Simulation summary

With r²SCAN, we obtain for SrPtAsO6 [P312] a free-carrier plasma frequency of 0.58 eV, a √⟨v_F²⟩ of 0.76 ×10⁵ m/s, a ρ$_{0λ}$ product of 117 ×10⁻¹⁶ Ω m², a minimum unscreened plasma frequency of 0.41 eV, a maximum plasma frequency of 0.64 eV and a product of resistivity and electron mean free path along the most favourable axis of 98.2 ×10⁻¹⁶ Ω m². With r²SCAN, we obtain for FeZn$_2$ [Cmcm] a free-carrier plasma frequency of 6.11 eV, a √⟨v_F²⟩ of 7.85 ×10⁵ m/s, a ρ$_{0λ}$ product of 12.3 ×10⁻¹⁶ Ω m², a minimum unscreened plasma frequency of 5.41 eV, a maximum plasma frequency of 6.50 eV and a product of resistivity and electron mean free path along the most favourable axis of 10.4 ×10⁻¹⁶ Ω m². With r²SCAN, we obtain for PtAuZn4 [C2/m] a free-carrier plasma frequency of 7.48 eV, a √⟨v_F²⟩ of 10.5 ×10⁵ m/s, a ρ$_{0λ}$ product of 9.83 ×10⁻¹⁶ Ω m², a minimum unscreened plasma frequency of 6.57 eV, a maximum plasma frequency of 8.21 eV and a product of resistivity and electron mean free path along the most favourable axis of 8.56 ×10⁻¹⁶ Ω m². With r²SCAN, we obtain for Ca$_2$Ir$_3$In$_5$ [Cmc2$_1$] a free-carrier plasma frequency of 3.21 eV, a √⟨v_F²⟩ of 4.47 ×10⁵ m/s, a ρ$_{0λ}$ product of 22.2 ×10⁻¹⁶ Ω m², a minimum unscreened plasma frequency of 1.88 eV, a maximum plasma frequency of 4.15 eV and a product of resistivity and electron mean free path along the most favourable axis of 13.1 ×10⁻¹⁶ Ω m². Calculations on Na$_2$PaPuSe$_4$ [P2/m] with r²SCAN+rVV10 yield a free-carrier plasma frequency of 0.84 eV, a √⟨v_F²⟩ of 1.36 ×10⁵ m/s, a ρ$_{0λ}$ product of 102 ×10⁻¹⁶ Ω m², a minimum unscreened plasma frequency of 0.48 eV, a maximum plasma frequency of 1.18 eV and a product of resistivity and electron mean free path along the most favourable axis of 49.4 ×10⁻¹⁶ Ω m². With r²SCAN, we obtain for Cu$_3$Au$_8$Al$_2$ [C2/m] a free-carrier plasma frequency of 4.70 eV, a √⟨v_F²⟩ of 6.52 ×10⁵ m/s, a ρ$_{0λ}$ product of 15.8 ×10⁻¹⁶ Ω m², a minimum unscreened plasma frequency of 4.29 eV, a maximum plasma frequency of 5.17 eV and a product of resistivity and electron mean free path along the most favourable axis of 12.9 ×10⁻¹⁶ Ω m². With r²SCAN, we obtain for YHfPt$_4$Ga$_2$ [P-6m2] a free-carrier plasma frequency of 4.57 eV, a √⟨v_F²⟩ of 5.79 ×10⁵ m/s, a ρ$_{0λ}$ product of 15.2 ×10⁻¹⁶ Ω m², a minimum unscreened plasma frequency of 2.57 eV, a maximum plasma frequency of 5.29 eV and a product of resistivity and electron mean free path along the most favourable axis of 11.4 ×10⁻¹⁶ Ω m². Calculations on MnAu$_3$Zn$_4$ [C2/m] with r²SCAN yield a free-carrier plasma frequency of 4.80 eV, a √⟨v_F²⟩ of 6.96 ×10⁵ m/s, a ρ$_{0λ}$ product of 15.9 ×10⁻¹⁶ Ω m², a minimum unscreened plasma frequency of 4.42 eV, a maximum plasma frequency of 5.05 eV and a product of resistivity and electron mean free path along the most favourable axis of 14.1 ×10⁻¹⁶ Ω m². Calculations on Ba$_2$Pt$_3$AuGe$_4$ [P-4m2] with r²SCAN yield a free-carrier plasma frequency of 4.33 eV, a √⟨v_F²⟩ of 5.54 ×10⁵ m/s, a ρ$_{0λ}$ product of 15.5 ×10⁻¹⁶ Ω m², a minimum unscreened plasma frequency of 3.00 eV, a maximum plasma frequency of 4.87 eV and a product of resistivity and electron mean free path along the most favourable axis of 11.9 ×10⁻¹⁶ Ω m². Calculations on HfZr$_2$Ni$_3$PdAs$_4$ [Pm] with r²SCAN yield a free-carrier plasma frequency of 1.01 eV, a √⟨v_F²⟩ of 2.39 ×10⁵ m/s, a ρ$_{0λ}$ product of 124 ×10⁻¹⁶ Ω m², a minimum unscreened plasma frequency of 0.79 eV, a maximum plasma frequency of 1.15 eV and a product of resistivity and electron mean free path along the most favourable axis of 93.1 ×10⁻¹⁶ Ω m². With r²SCAN, we obtain for Ag$_7$Ga$_2$Al$_2$ [Imm2] a free-carrier plasma frequency of 6.03 eV, a √⟨v_F²⟩ of 9.63 ×10⁵ m/s, a ρ$_{0λ}$ product of 14.0 ×10⁻¹⁶ Ω m², a minimum unscreened plasma frequency of 5.45 eV, a maximum plasma frequency of 6.81 eV and a product of resistivity and electron mean free path along the most favourable axis of 11.5 ×10⁻¹⁶ Ω m². Calculations on Sc$_4$Co$_3$In [P4/mmm] with r²SCAN yield a free-carrier plasma frequency of 3.63 eV, a √⟨v_F²⟩ of 5.49 ×10⁵ m/s, a ρ$_{0λ}$ product of 22.3 ×10⁻¹⁶ Ω m², a minimum unscreened plasma frequency of 2.86 eV, a maximum plasma frequency of 3.96 eV and a product of resistivity and electron mean free path along the most favourable axis of 18.2 ×10⁻¹⁶ Ω m².